AgCuNp2O8 (silver copper neptunium oxide) (P-1, #2) by r²SCAN shifted to the HSE06 gap => absorption threshold for vertical transitions at α = 10 μm⁻¹ 1.98 eV, absorption coefficient at 589 nm from direct transitions 37 per μm, ideal solar conversion efficiency of a 0.5 micron thick PV cell without phonon-assisted absorption 21.0 %
YAl6Si18O2N30 (P1, #1) by r²SCAN shifted to the HSE06 gap => absorption threshold for vertical transitions at α = 10 μm⁻¹ 1.41 eV, ideal solar conversion efficiency of a 0.5 micron thick PV cell without phonon-assisted absorption 30.2 %